monoclinic HfO2 [P21/c, #14], Ag replacing Hf (Ag_Hf), charge 0, spin 1/2, about C1 symmetry, nucleus: Hf with 7 O at 2.04 to 2.25 Å, 3.48 Å from the atom with the most spin
functional: HSE06
remark: the isotropic part lacks core polarization
A_iso(¹⁷⁷Hf): -5.49 MHz
dipolar ¹⁷⁷Hf hyperfine coupling constant T (A∥ = a_iso + 2T): 0.34 MHz